Simulation summary

MgSnN2 [Pna21] / PET-OMat-S (machine-learned potential) / volume 14.3 Å³ per atom
BeHg₃Te₄ [No. 215], neutral V(Be) center, 32 atoms per supercell / HSE06 / computed widest gap near the Fermi level 0.909 eV / computed gap between filled and empty levels 0.000 eV
Ag5ZnIn [P4/mmm], neutral Zn vacancy, 28-atom cell / r²SCAN+SOC / density of states within about 0.4 eV of the Fermi level 0.324 states/eV per atom
MoAl12 [Im-3], Ti substituting for Al, 4.17% Ti / LDA / density of states within about 0.4 eV of the Fermi level 0.392 states/eV per atom
Ta₂MnRu [No. 123] / r²SCAN (remark: doubtful: it includes the strain energy of another functional's geometry) / formation energy -0.25 eV per atom
LaGaSe2 [Pmc21] / PET-OMat-S (machine-learned potential) / shear modulus (Hill average) 32.42 GPa / Young's modulus (Hill average) 81.52 GPa / Poisson's ratio (Hill average) 0.257 / longitudinal speed of sound in a polycrystal 4.059 km/s / transverse speed of sound in a polycrystal 2.320 km/s / elastic Debye temperature 261.6 K
Sb4Te4SeS3 [P1] / PBEsol / density 5.732 g/cm³ / mean distance to the nearest neighbour 2.587 Å / lattice constant a 7.338 Å / lattice constant b 7.496 Å / lattice constant c 7.712 Å / mean distance from Se to its 3 nearest neighbours 2.790 Å
Cu₂TeCl₆, two-dimensional (2D) nanosheet / r²SCAN / computed widest gap near the Fermi level 1.657 eV / computed gap between filled and empty levels 1.657 eV
CaY₂Ru, thin film exposing the (110) face, thickness t ≈ 10 Å (ordered-cell indices), Ba substitution at the outermost Ca sites / HSE06 / density of states within about 0.2 eV of the Fermi level 0.850 states/eV per atom
Mn3Ga4 [R-3m] / PET-OMat-S (machine-learned potential) / volume 14.7 Å³ per atom
SrMg₂Au [No. 63], (110) surface, 16.4 Å slab / r²SCAN / work function 3.46 eV
In₂Al₂NAs₃ [No. 38], neutral V(Al) center, 32 atoms per supercell / r²SCAN / largest shift of a host atom 0.511 Å